We ran B3LYP on triclinic PbCu8Si3S12 [P1, No. 1] and found that its theoretical energy gap is 1.00 eV.

Measurements on UAs2 (P4/nmm) find a band gap of 0 eV (a metal, no gap). We ran r2SCAN+rVV10 on tetragonal UAs2 [P4/nmm, No. 129] and found that its theoretical energy gap is 0.00 eV.

Experimentally, Na2Ti3O7 (P21/m) has an optical gap of 3.7 eV (pristine, undoped, UV-vis diffuse reflectance). When monoclinic Na2Ti3O7 [P21/m, No. 11] is calculated with DFT-HSE06, the theoretical energy gap is 4.88 eV.

When monoclinic TiTa5C3 [C2/m, No. 12] is calculated with DFT-r2SCAN, the theoretical energy gap is 0.00 eV.